{"formula": "Cs4SSe", "sg": "R-3m", "xc": "AFQMC", "cohesive energy [eV/atom]": 2.665}
{"formula": "ZnSiO₃", "sg": "No. 161", "xc": "AFQMC", "cohesive energy [eV/atom]": 5.223}
{"formula": "InAlBAs₃", "sg": "No. 8", "xc": "AFQMC", "cohesive energy [eV/atom]": 3.723}
{"formula": "K₂SnH₆", "sg": "No. 164", "xc": "AFQMC", "cohesive energy [eV/atom]": 2.160}
{"formula": "AlO", "sg": "No. 71", "xc": "AFQMC", "cohesive energy [eV/atom]": 5.775}
{"formula": "NaZnAsO₄", "sg": "No. 82", "xc": "AFQMC", "cohesive energy [eV/atom]": 4.097}
{"formula": "rock-salt SrO", "xc": "AFQMC", "cohesive energy [eV/atom]": 5.222, "measured": "cohesive energy 240 kcal/mol"}
{"formula": "In₂AlP₂Sb", "sg": "No. 8", "xc": "AFQMC", "cohesive energy [eV/atom]": 3.480}
{"formula": "K3HF2", "sg": "P-3m1", "xc": "AFQMC", "cohesive energy [eV/atom]": 3.154}
{"formula": "Na₂TlPO₄", "sg": "No. 44", "xc": "AFQMC", "cohesive energy [eV/atom]": 4.451}
{"formula": "CsIO₃", "sg": "No. 160", "xc": "AFQMC", "cohesive energy [eV/atom]": 3.115}
{"formula": "SnSi₅", "sg": "No. 119", "xc": "AFQMC", "cohesive energy [eV/atom]": 4.458}
{"formula": "ZnAl2GeN4", "sg": "I-42m", "xc": "AFQMC", "cohesive energy [eV/atom]": 4.977}
{"formula": "KICl2", "sg": "R-3m", "xc": "AFQMC", "cohesive energy [eV/atom]": 2.406}
{"formula": "BaSnSSe", "sg": "Pmm2", "xc": "AFQMC", "cohesive energy [eV/atom]": 4.142}
{"formula": "BaSrCl₄", "sg": "No. 166", "xc": "AFQMC", "cohesive energy [eV/atom]": 4.412}